When N_{Se} in antifluorite sodium selenide (growth conditions most conducive to defect formation) is calculated with r2SCAN+rVV10 with HSE06 band edges, the E_form at the VBM (q = +3) is 1.22 eV.
When Cl_{O} in cubic barium stannate (Pm-3m) (growth conditions most conducive to defect formation) is calculated with r2SCAN with HSE06 band edges (remark: further charges may be stable), the E_form at the VBM (q = +1) is 0.18 eV.
We ran r2SCAN+rVV10 with HSE06 band edges on a vanadium-on-Zr substitution in beta-zirconium nitride bromide (growth conditions most conducive to defect formation) and found that its E_form at the VBM (q = +1) is -0.08 eV.
We ran r2SCAN with HSE06 band edges on Ni on Zr's site in La4Zr3O12 (P1) (site 1a at 0.84 0.7 0.46, in the growth that favours it most) and found that its E_form at the VBM (q = +4) is -1.98 eV, its E_form at the VBM (q = +3) is -1.40 eV, its E_form at the VBM (q = +2) is -0.21 eV and its E_form at the VBM (q = +1) is 0.91 eV.